Computed values

crystal; symmetry; method; result
Ti4C3S; #194; r²SCAN; ΔHf -1.2 eV per atom
SrMnF6; R-3m; r²SCAN; magnetization M 0.0 μ_B/atom